First-principles data

- Se4 Ti5(101) surface (I4/m), 12.9-Å-thick slab: MS-PBEl density of states within about 0.2 eV of the Fermi level 0.843 states/eV per atom
- D019 Fe3Sn (P63/mmc), Si substituting for Sn, 25% Si: HSE06 density of states within about 0.4 eV of the Fermi level 0.358 states/eV per atom, spin polarisation near the Fermi level -31.51 %, net spin moment of the cell 34.76 μB, largest spin moment on one atom 3.086 μB
- Pb2 Sr1 Te3(101̄0) surface (P3̄m1), 11.9-Å-thick slab: HISS (remark: doubtful: it includes the strain energy of another functional's geometry) surface energy 0.47 J/m²
- ZnMoO4 (P2/c), P substituting for Zn, 1 in 4: PBEsol (remark: doubtful: it relaxed to a cell whose proportions differ from the given one's by over 8%) net spin moment of the cell 3 μB, largest spin moment on one atom 0.814 μB
- Bi3PS3 (P21/m), (010) surface, 4.1 Å film: r2SCAN (remark: doubtful: it includes the strain energy of another functional's geometry) surface energy 0.23 J/m²
- YHf5N6 (C2/m), neutral N interstitial, 36-atom cell, from the pure elements: r2SCAN+SOC (remark: doubtful: it includes the strain energy of another functional's geometry) formation energy 2.08 eV
- Hf3Rh4In (R-3m): OFR2 density of states within about 0.4 eV of the Fermi level 0.690 states/eV per atom
- K3 Nb2 O9 Zr1 (P3̄m1), substitutional antimony on the niobium site, 1-in-6 replacement: r2SCAN substitution energy 4.83 eV
- F6 In1 Rh1 (C2/m), two-dimensional structure, 3-layer slab: SCAN electron affinity 5.46 eV
- Ag1 Cu1 Hf2 K2 S6 (Amm2): HSE06 density 4.972 g/cm³, mean distance to the nearest neighbour 2.541 Å, lattice constant a 9.902 Å, lattice constant b 3.758 Å, lattice constant c 14.34 Å, mean distance from Cu to its 4 nearest neighbours 2.312 Å
- Mo4 Ni3 (P6/mmm), substitutional copper on the nickel site, 16.7% Cu substitution: LDA density of states within about 0.4 eV of the Fermi level 1.111 states/eV per atom
- Ba2 O6 Ti1 Zr1 (Fm3̄m), neutral zirconium on the titanium site, 40-atom supercell: r2SCAN mean outward shift of the defect site's first shell of neighbours 0.070 Å, largest shift of a host atom 0.070 Å
- Ge1 Si2 (P2/m), neutral vacant silicon site (next to 2 Ge and 2 Si), Ge-rich limit, 48-atom supercell: SevenNet-0 (machine-learned potential) formation energy 1.78 eV
- SrScP, (100) film, about 10 Å thick (on the ordered crystal's own axes), with Y for the outermost Sc: HSE06 work function 2.82 eV
- palmierite-type Ba₃P₂O₈: PBE0-1/3 calculated widest gap near the Fermi level 8.581 eV, calculated gap between filled and empty levels 8.581 eV
- As1 Ba2 Sb1 Zn1 (P2₁/m), substitutional selenium on the arsenic site, 12.5% Se substitution: PBEsol (remark: doubtful) net spin moment of the cell 0.477 μB, largest spin moment on one atom 0.013 μB